Simulation summary

In experiments on Ni on GaP, the Schottky barrier for electrons is 1.27 eV (300 K, n-type, highest reported value). We ran r²SCAN with HSE06 band edges on the gallium phosphide (100)–nickel interface (remark: this method failed a lab check: a barrier's change between two contacts on one III–V crystal; this method failed a lab check: a barrier's change between two nitrides or other such compounds on Si or Ge) and found that its n-SBH is 1.19 eV and its p-SBH is 1.05 eV.

We ran r²SCAN+rVV10 on titanium diantimonide (112) grown on diplatinum silicide (101) and found that its interfacial work of separation is 1.93 J/m², its shortest interatomic distance across the interface is 2.58 Å and its contact potential difference (CPD) is -0.521 eV.

We ran r²SCAN+rVV10 on magnesium selenide (100) grown on potassium triselenide (010) and found that its interfacial work of separation is 0.492 J/m², its shortest interatomic distance across the interface is 2.87 Å and its dipole potential step across the interface is 1.78 eV.

When KAuGa (space group Pnma) is calculated with r2SCAN, the ρ is 7.08 g/cm^3, the energy relative to competing phases is 83 meV per atom, the energy of cohesion is 2.63 eV/atom and the density of states at the Fermi energy is 0.57 per eV per atom.

When BaTe3 (space group P-42_1m) is calculated with HSE06, the calculated min. direct gap is 1.60 eV and the bandgap calculated with spin–orbit coupling (SOC) is 1.40 eV.

When arsenene on PtTe2 is calculated with r²SCAN+rVV10, the interface binding energy is 12.9 meV Å⁻², the d_int is 3.71 Å and the interlayer dipole step is -0.0399 eV.

When PrRu2Si2 (I4/mmm) is measured, the saturation moment per atom is 0.538 μB (bulk magnetization). We ran r2SCAN on PrRu2Si2 (space group I4/mmm) (remark: 4f moments left out) and found that its net magnetic moment μ is 0.00 μB/atom.

When HfMo2(100) grown on t-HfO2(100) is calculated with r²SCAN+rVV10 (remark: this method failed a lab check: work of separation), the interfacial work of separation is 2.43 J/m².